Calculated properties

Within harmonic transition-state theory on rev-vdW-DF2, the surface reaction N2H4(ads) → 2 NH2(ads) on Mo(110) with CH2CHCH2 preadsorbed at a coverage of 2.7 nm⁻² (1.12 nm² cell) (remark: this method missed its lab check on clean surfaces' barriers) is found to have a log10 of the forward rate coefficient in s⁻¹ at 200 °C of 12.4, a log10 of the forward rate coefficient in s⁻¹ at 300 °C of 12.6, a log10 of the forward rate coefficient in s⁻¹ at 400 °C of 12.7 and a lg(k_rev/s⁻¹) at 300 °C, site-normalised, unit coverages of -14.4.
Within harmonic transition-state theory on rev-vdW-DF2, the reaction Ru(CH3NC(CH3)NCH2)* → Ru* + CH3NC(CH3)NCH2* on Ru(10-15) (remark: this method missed its lab check on barriers; the barrier may be too low, as DFT didn't follow the whole path) is found to have a log10 of the forward rate coefficient in s⁻¹ at 200 °C of 5.5, a log10 of the forward rate coefficient in s⁻¹ at 300 °C of 6.7, a log10 of the forward rate coefficient in s⁻¹ at 400 °C of 7.6 and a lg(k_rev/s⁻¹) at 300 °C, site-normalised, unit coverages of 6.1.